Calculated properties

Hf₂VRh (space group P4/mmm) was studied in DFT (PBEsol), where its formation energy equals -0.4 eV/atom.